First-principles data

Au3Cu2 (Immm); PBEsol (remark: doubtful); b lattice parameter: 3.403 angstrom